{"compound": "TiSi", "space_group": "Pnma", "system": "dissolved Ta, rich limits set by the pure elements or spontaneous vacancies, ignoring other compounds", "method": "PBEsol on r2SCAN geometries", "remark": "the same calculation in r2SCAN missed its lab check", "activation energy for Ti-vacancy-mediated diffusion at equilibrium under Ti-rich conditions, referenced to the most stable site [eV]": 7.34, "Si-rich equilibrium activation enthalpy of diffusion via V_Ti, with its most stable site as the zero of energy [eV]": 5.63}
{"compound": "zinc-blende GaAs", "space_group": "F-43m", "system": "Ga on As's site next to N on As's site, charge 0, spin 1, about Cs symmetry, nucleus: N with 4 Ga at 2.04 to 2.06 Å, part of the defect, 3.96 Å from the atom with the most spin", "method": "r2SCAN on HSE06 geometries", "remark": "the ground state is unsure", "¹⁴N quadrupole coupling constant e²qQ/h [MHz]": -0.50, "integrated spin magnetization in the atom's Voronoi volume [electrons]": -0.002}
{"compound": "PCl2(hmds) + e⁻ → PCl2⁻ + hmds DEA channel in the gas phase", "system": "hmds: bis(trimethylsilyl)amido", "method": "r2SCAN-D4//ωB97X-D3(BJ)", "remark": "not checked against measurements", "thermochemical threshold at 0 K [eV]": 1.92}
{"compound": "O2 on α-SiO2(0001) (quartz) with 9.7 F/nm²", "system": "coverage 0.70 per nm², intact", "method": "HSE06-D3//r2SCAN+rVV10", "remark": "not checked against measurements", "adsorption energy (negative if bound) [eV]": -0.08}
{"compound": "rutile SnO2", "space_group": "P42/mnm", "system": "vacancy of Sn, net spin 2 μB at charge -2 and 1 μB at charge -3", "method": "DFT (r2SCAN)", "remark": "one charge is never the lowest (negative U)", "generalized coordinate change ΔQ, charge states -2/-3 [amu^½ Å]": 2.74, "ΔR_max between charge states -2 and -3 [Å]": 0.20}
{"compound": "aminated monoclinic HfO2(001) (bridging NH2: 3.8 nm⁻², bridging OH: 3.8 nm⁻²)", "system": "N atom (in C8H25HfN4; bonded to 2 C and Hf; one of 3 alike) of reacted Hf(NMe2)4 (turned into C8H25HfN4 (with H from the slab, on N and O)), coverage 0.95 per nm²", "method": "r2SCAN ΔSCF on r2SCAN+rVV10 geometries", "remark": "not checked against measurements; the surface is metastable, as it has a lower form; other products may be lower", "N 1s XPS chemical shift vs. N bonded to 2 C and one Hf in gaseous tetrakis(dimethylamido)hafnium [eV]": -0.90, "initial-state N 1s binding energy shift (vs. N bound to 2 C and Hf in gaseous TDMAH) [eV]": 0.02, "N 1s BE shift, final-state part (ref. N bonded to 2 C and Hf in TDMAH gas) [eV]": -0.92}
{"compound": "a-In–Ga–Zn–O with cation ratio In:Ga:Zn = 1:1:2", "system": "Zn atom (bonded to 4 O; 3.57 Å from the defect) at an O vacancy holding one H (charge -1; as H on metal; the missing O was bonded to 1 In, 1 Ga and 2 Zn; nearest metals In at 1.6 Å, Ga at 1.6 Å, Zn at 2.5 Å, Ga at 2.9 Å and Zn at 2.9 Å)", "method": "DFT (r2SCAN)", "remark": "not checked against measurements; a learned potential made the glass; metals trap two of the electrons, and in HSE06 such forms are almost never as stable as charge +1; without the cell's charged background, about 0.2 eV higher per unit of positive charge; with the core hole its sign may differ", "Zn 1s binding energy shift in the initial-state approximation, relative to the Zn mean in the pristine film [eV]": -0.35, "Zn 1s BE shift (initial state only, same atom, defective minus pristine) [eV]": 0.20}
{"compound": "the gas-phase ligand exchange VCl4 + BH3 → VHCl3 + BH2Cl", "method": "ωB97X-D3(BJ)", "r(V–H) for the bond formed in the first product [Å]": 1.58, "V–H Mayer bond order in the first product (new bond)": 0.96, "Hirshfeld charge q(V) in the first product [e]": 0.35}